At the DFT-PBE level, a 2D sheet of Bi2Te3-type In$_2$Te$_3$ (R$\bar{3}$m) (3 layers) shows a vacuum work function of 5.1 eV.
At the SCAN level, a (110) slab of MoIrO$_5$ (Amm2) (6.8 Å film) shows a vacuum work function of 6.5 eV.
According to DFT-PBE, a (001) slab of Al$_{12}$Ta (Im$\bar{3}$) (11.5 Å film) has a vacuum work function of 4.1 eV.
Experimentally, Ga (Cmce) has a work function of 4.32 eV (polycrystal, photoelectric effect). According to r2SCAN+D3(BJ), a (010) slab of Ga (Cmce) (7.6 Å film) has a vacuum work function of 4.5 eV.
According to DFT-PBEsol, a (100) slab of TiHfN (Pmn2$_1$) (4.7 Å film) has a vacuum work function of 3.5 eV.
At the r2SCAN+rVV10 level, a (100) slab of AgAu$_3$Pd$_2$ (C2/m) (11.6 Å film) shows a vacuum work function of 5.2 eV.
At the DFT (r2SCAN) level, the (010) surface of RuNiGe2 (Pmn21) (11.2 Å film) shows a vacuum work function of 4.5 eV.
According to DFT-PBE, a (001) slab of MgSb$_2$ (P2$_1$/m) (8.4 Å film) has a vacuum work function of 3.7 eV.